DFT results

When Li$_4$GaCr$_3$O$_8$ (P2/m, no. 10) is calculated with r2SCAN+U, the volume is 8.8 Å³ per atom. We ran DFT-r2SCAN on Pd$_5$Bi$_2$ (Cccm, no. 66) and found that its absorptive part ε$_2$ of the interband dielectric function averaged from 800 to 2500 nm is 46. When NiPtZn$_3$ (C2/c, no. 15) is calculated with DFT-r2SCAN, the nearest-neighbour bond length d(Ni–Zn) is 2.57 Å and the nearest-neighbour bond length d(Pt–Zn) is 2.59 Å. When Sc$_6$Fe$_2$Si (Immm, no. 71) is calculated with DFT-r2SCAN, the mean Sc Bader volume is 14.8 Å³, the mean Fe Bader volume is 26.5 Å³ and the mean Si Bader volume is 35.8 Å³. We ran r2SCAN+rVV10 on Co$_2$SbTe$_2$ (P6$_3$/mmc, no. 194) and found that its number of 5s electrons per tellurium atom in filled states is 1.9, its mean energy of the filled tellurium 5s states measured from the Fermi level is -11.60 eV, its number of 5p electrons per tellurium atom in filled states is 4.1 and its mean energy of the filled tellurium 5p states measured from the Fermi level is -3.42 eV. When Y$_2$Cu$_2$In (P4/mbm, no. 127) is calculated with DFT-r2SCAN, the formation energy from the elements is -0.43 eV/atom. When Rb$_2$TlAsF$_6$ (R3, no. 146) is calculated with DFT-r2SCAN, the electron effective mass is 0.89 m₀. When AgCuPu$_2$O$_8$ (P-1, no. 2) is calculated with DFT-r2SCAN, the volume is 12.9 Å³ per atom.